HfTaNi6 (P-6m2, no. 187), +2% biaxial strain in the (11-20) plane by DFT (PBEsol) => mean density of states in a window of roughly ±0.2 eV centred on E_F 0.467 states/eV per atom, total energy per atom referenced to zero strain 11.69 meV per atom, avg. in-plane stress (+ = tension) 7.788 GPa
RuPtNiSi6 (P3m1) by DFT (PBEsol) => mean density of states in a window of roughly ±0.2 eV centred on E_F 0.262 states/eV per atom
Ca2CdSnS4 (P4/mmm, no. 123), on the lattice of Ca2CdZnS4 by DFT-LDA => mean density of states in a window of roughly ±0.2 eV centred on E_F 0.086 states/eV per atom
Ge2Ga2Te5 (P-3m1, no. 164) by r2SCAN+rVV10 => mean density of states in a window of roughly ±0.2 eV centred on E_F 0.343 states/eV per atom
Mg3Bi (Pm-3m, no. 221), on the lattice of Mg3Sb by rSCAN => mean density of states in a window of roughly ±0.2 eV centred on E_F 0.356 states/eV per atom
TaVCSi (R3m) by LDA (VWN) => mean density of states in a window of roughly ±0.2 eV centred on E_F 0.898 states/eV per atom, average Fermi velocity 3.492 10⁵ m/s
CuAl (P3m1), on the lattice of AgAl by DFT-LDA => mean density of states in a window of roughly ±0.2 eV centred on E_F 0.361 states/eV per atom
TaVCo2 (P4/mmm, no. 123), on the lattice of TaVRu2 by DFT (PBEsol) => mean density of states in a window of roughly ±0.2 eV centred on E_F 0.979 states/eV per atom, average Fermi velocity 2.518 10⁵ m/s, degree of spin polarisation around E_F 34.53 %, maximum spin magnetic moment on a single atom 0.555 μB
HfCo2PdSi4 (Pm, no. 6) by PW91 => mean density of states in a window of roughly ±0.2 eV centred on E_F 0.451 states/eV per atom
Pd2InSb (Pmn2_1, no. 31) by r2SCAN meta-GGA => mean density of states in a window of roughly ±0.2 eV centred on E_F 0.264 states/eV per atom
AgAu4Sn (P-6m2, no. 187) by WC => mean density of states in a window of roughly ±0.2 eV centred on E_F 0.231 states/eV per atom
NdLaAl2Si2 (Imm2, no. 44) by DFT (PBE) => mean density of states in a window of roughly ±0.2 eV centred on E_F 2.923 states/eV per atom, degree of spin polarisation around E_F 88.55 %, maximum spin magnetic moment on a single atom 3.110 μB
Pt3SSe5 (R3, no. 146), +3% biaxial strain in the (0001) plane by DFT-LDA (remark: doubtful) => mean density of states in a window of roughly ±0.2 eV centred on E_F 0.237 states/eV per atom
Ru2Ni2GeSi (P-6m2) by TPSS => mean density of states in a window of roughly ±0.2 eV centred on E_F 0.759 states/eV per atom
LaCu2Ge2 (I4/mmm, no. 139) by r2SCAN meta-GGA => mean density of states in a window of roughly ±0.2 eV centred on E_F 0.277 states/eV per atom
Bi2CoNiO6 (P4mm, no. 99), -2% uniaxial strain along [001] by DFT-LDA => mean density of states in a window of roughly ±0.2 eV centred on E_F 0.694 states/eV per atom, maximum spin magnetic moment on a single atom 0.000 μB